Formula; Space group; Functional; Average Rb Bader charge [e]; Average Sn Bader charge [e]; Average I Bader charge [e]; Average O Bader charge [e]
Rb2Sn(IO3)6; R-3; DFT-r2SCAN; 0.90; 2.66; 2.71; -1.15